First-principles data

CrPd$_{2}$Pt$_{9}$ (No. 123) by r2SCAN meta-GGA => D(E$_{F}$) 1.53 per eV per atom
Ac$_{4}$SiS$_{3}$ (No. 139) by r2SCAN+rVV10 => D(E$_{F}$) 0.37 per eV per atom
Ba$_{2}$Pd$_{6}$AuB (No. 166) by r2SCAN meta-GGA => D(E$_{F}$) 0.20 per eV per atom
Ag2 Si2 Tb1 (I4/mmm, no. 139) by r2SCAN meta-GGA => D(E$_{F}$) 0.19 per eV per atom